{"compound": "lithium mercury oxide LiHg3O2", "space_group": "R-3m, rhombohedral", "method": "PBEsol", "DOS within ~0.2 eV of EF [states/eV per atom]": 0.240}
{"compound": "AuAlBr4", "space_group": "R-3m", "method": "PBE+D3(BJ)", "DOS within ~0.2 eV of EF [states/eV per atom]": 0.930}
{"compound": "LiHg2Si2", "space_group": "P4/mbm", "system": "on the lattice of LiRh2Si2", "method": "r2SCAN", "remark": "doubtful", "DOS within ~0.2 eV of EF [states/eV per atom]": 0.242}
{"compound": "B2 HfRu", "space_group": "Pm-3m", "method": "PBE", "DOS within ~0.2 eV of EF [states/eV per atom]": 0.223, "average Fermi velocity [10⁵ m/s]": 6.232}
{"compound": "C2PbSi2Sn", "space_group": "P3m1, trigonal", "method": "rev-vdW-DF2", "DOS within ~0.2 eV of EF [states/eV per atom]": 0.291}
{"compound": "MnFePt2 intermetallic", "space_group": "I-4m2, tetragonal", "method": "PBE", "remark": "not the ground state", "DOS within ~0.2 eV of EF [states/eV per atom]": 0.788, "average Fermi velocity [10⁵ m/s]": 3.065, "electron spin polarization in an energy window around EF [%]": -24.28, "maximum local spin moment [Bohr magnetons]": 3.567}
{"compound": "ReSe3TeTi", "space_group": "P3m1, trigonal", "system": "under an applied pressure of 6 GPa", "method": "LDA", "DOS within ~0.2 eV of EF [states/eV per atom]": 0.777}
{"compound": "molybdenum vanadium selenide MoVSe4", "space_group": "P-6m2, hexagonal", "method": "LDA", "DOS within ~0.2 eV of EF [states/eV per atom]": 0.353, "electron spin polarization in an energy window around EF [%]": -26.16, "maximum local spin moment [Bohr magnetons]": 0.816}